We ran r²SCAN on HSE06 geometries on the C_O–Y_Hf pair in polar orthorhombic hafnium oxide in Pca2₁, orthorhombic (charge 0, spin 1/2, on the O site with 4 Hf at a mean 2.18 Å, about C1 symmetry, nucleus: O with 2 Hf at 1.99 to 2.11 Å and 1 Y at 2.26 Å, 2.62 Å from the atom with the most spin) (remark: the electron may be partly the host's own) and found that its ¹⁷O quadrupolar coupling constant CQ is 1.12 MHz and its ∫(ρ↑ − ρ↓) dV over the atom's Voronoi cell is 0.038 electrons.
When an O atom (bonded to 2 In and 1 Zn at 2.01 to 2.06 Å) in amorphous In-Ga-Zn oxide (In:Ga:Zn = 2:1:2) (defect-free, quenched sample 6) is calculated with r²SCAN with semicore states (remark: such values missed their lab check; a learned potential made the glass), the electric quadrupole coupling constant C_Q of the O-17 nucleus is 3.72 MHz.
When RhCl₃ + Si₂H₆ → RhHCl₂ + SiH₃SiH₂Cl (gas-phase ligand exchange) is calculated with transition-state theory with Eckart tunneling on PW6B95-D3(BJ)//ωB97X-D3(BJ) (remark: not checked against measurements; in ωB97M-V at 300 °C it's limited by collisions, so only an upper bound; a ground state's spin is unsure; needs a change of spin, so may be far slower; overstated, as the saddle lies below the reactants; a path in another spin may be far faster), the triplet-channel log₁₀[k∞(100 °C)/(cm³ molecule⁻¹ s⁻¹)] is -9.5, the triplet-channel log₁₀[k∞(200 °C)/(cm³ molecule⁻¹ s⁻¹)] is -9.4, the triplet-channel log₁₀[k∞(300 °C)/(cm³ molecule⁻¹ s⁻¹)] is -9.4 and the triplet-channel log₁₀[k∞(400 °C)/(cm³ molecule⁻¹ s⁻¹)] is -9.6.
When a freestanding (100)-oriented ZrO₂ thin film 6 cation layers thick, cut from the ferroelectric orthorhombic Pca2_1 phase (polar axis c, 1×2 cell, bare, doped with 1 Hf for Zr per 51 Å² cell, dopants in the second cation layer) is calculated with one-shot HSE06 on r²SCAN+rVV10 orbitals and geometries (remark: not checked against measurements; the doped film is only metastable), the solution energy (taking up monoclinic HfO2 and giving off monoclinic ZrO2) is 0.035 eV per Hf.
When the gas-phase ion-pair formation e⁻ + Zn(dmp)2 → Zn(dmp)⁻ (rearranged) + dmp⁺ (rearranged) + e⁻ (dmp: 3-dimethylaminopropyl) is calculated with ωB97M-V//ωB97X-D3(BJ) (remark: not checked against measurements), the thermochemical onset at 0 K is 7.78 eV.
We ran r²SCAN with HSE06 band edges on Mn on Te's site in α-TeO2 in P41212 (remark: less sure for a partly filled d or f shell; the host's gap may be too narrow; this method missed its lab check) and found that its (1−/2−) CTL above the VBM is 2.37 eV and its (1−/2−) CTL below the CBM is 1.80 eV.
When the gas-phase dissociative electron attachment e⁻ + CrO2(OH)(OiPr) → CrO(OH)(OiPr)⁻ + O is calculated with B2GP-PLYP-D3(BJ)//ωB97X-D3(BJ) (remark: not checked against measurements; the double hybrid and the other functionals disagree), the thermochemical onset at 0 K is 4.70 eV.
When a C atom (in C4H10AlO3; bonded to 3 H and C) of the adsorbed product of the step O-AlEt2* + O3 → O-AlEt(CH2CH2-OOOH)* (earlier: AlEt3 monomer binds at O-H and loses Et as C2H6) on (101) surface of α-cristobalite SiO₂ with a single-silanol density of 4.9 nm⁻² (coverage 0.61 per nm²) is calculated with r²SCAN+rVV10 (remark: the product may have lower forms), the C-H bond distance is 1.09 Å, the d(C–C) is 1.54 Å and the vertical position with respect to the top non-H surface atom prior to adsorption is 2.8 Å.